Computed values

Compound; Symmetry; Method; Result
CrSbTe3; Pnma; r²SCAN+rVV10 shifted to the HSE06 gap; "n∞ 4.19; optical permittivity ε_opt 17.6; n at 589 nm 4.47; long-wavelength birefringence 0.254; birefringence at a wavelength of 589 nm 0.677; energy at which direct absorption first reaches 1 per micrometre 1.24 eV"
Na5CoO2S; P4/mmm; DFT-HSE06; computed minimum vertical gap between the valence and conduction bands 2.77 eV
Sc5Cu; C2/m; DFT-r2SCAN; elastic stiffness constant C46 -4.9 GPa
Mg3NiO4; Cmmm; r²SCAN+U; bulk modulus 178 GPa
LaSbO; I4/mmm; DFT-r2SCAN; "wavelength at the reflectance minimum 470 nm; minimum reflectance of the dip 38 %"
C20H28S4; P-1; r²SCAN+rVV10; E_form -0.06 eV/atom
Li2ScHfPd2In2; P-4m2; DFT-r2SCAN; mean atomic volume 17.2 A^3/atom
K4RhSbCl12; P4/mmm; r²SCAN+rVV10; "electron DOS effective mass 0.93 m₀; effective density of states for electrons at T = 300 K 2.3e+19 cm⁻³; energy separation to the next conduction band 1.91 eV; effective mass of a hole (m*h) 2.7 m₀; hole density-of-states effective mass 3.9 m₀; effective density of states at the valence band edge at 300 K 1.9e+20 cm⁻³"
Na2Mn2USe6; C2/m; r²SCAN+rVV10; "saturation magnetization 0.44 T; spin polarization P at the Fermi energy 100 %"
In3AsS3; Cm; r²SCAN+rVV10; "shear modulus 15.2 GPa; E-modulus 39.3 GPa; Poisson's ratio ν 0.30; volumetric mass density 4.47 g cm⁻³; B 30.8 GPa; universal anisotropy index A^U 2.1"
ThIr2Ge2; P4/nmm; DFT-r2SCAN; "imaginary part of the dielectric constant due to interband transitions at 3 eV 14; imaginary part of the dielectric constant due to interband transitions at 5 eV 13"
C17H17FO2; P-1; r²SCAN+rVV10; hole effective mass along the a axis 1.9 m₀
TiV2Re3; P4/mmm; DFT-r2SCAN; "mean Ti Bader volume 8.8 Å3; mean V Bader volume 9.1 Å3; mean Re Bader volume 19.3 Å3"
Rb2Hg3ZnF12; R-3m; DFT-r2SCAN; total magnetic moment per atom 0.00 μB per atom
Fe14CoGe; Cmmm; DFT-r2SCAN; N(EF) 0.49 per eV per atom
Sc2WFe3; P63/mmc; DFT-r2SCAN; "shear modulus 50.1 GPa; E-modulus 132 GPa; Poisson's ratio ν 0.32; volumetric mass density 7.97 g cm⁻³; B 123 GPa; universal anisotropy index A^U 0.28"
AcSeS; P2_1/c; r²SCAN+rVV10; centre of gravity of the occupied S 3p states with respect to the top of the valence band -2.83 eV
RbCuPu2Se4; Cmcm; r²SCAN+rVV10; modulus of the Pu atomic spin moment with SO coupling 4.63 μ_B
M'-type GdTaO4; -; DFT-r2SCAN; "2p-projected electron count per O site in the occupied bands 4.9; centre of gravity of the occupied O 2p states with respect to the top of the valence band -2.12 eV"
YAuSnSeS2; Cmcm; r²SCAN+SOC; "SOC-induced valence-band spin splitting 0.00 meV; valence-band spin-splitting constant 0.00 eV Å; spin-orbit-induced spin splitting in the conduction band 0.00 meV; conduction-band spin-splitting constant α 0.00 eV Å"
BaFe4Ti2O11; C2/c; r²SCAN+U shifted to the HSE06 gap; "n∞ 2.29; optical permittivity ε_opt 5.24; n at 589 nm 2.41; long-wavelength birefringence 0.163; birefringence at a wavelength of 589 nm 0.186; Abbe number Vd 14"
Hf4Rh7Sn6; Im-3m; DFT-r2SCAN; "imaginary part of the dielectric constant due to interband transitions at 3 eV 16; imaginary part of the dielectric constant due to interband transitions at 5 eV 10"
AlSb2Se2Cl4; P-1; r²SCAN+rVV10; E_form -1.10 eV/atom
RbLa2AgTe4; Cmcm; r²SCAN+rVV10; "mean Rb Bader volume 28.8 Å3; mean Ag Bader volume 23.6 Å3; mean La Bader volume 23.7 Å3; mean Te Bader volume 47.2 Å3"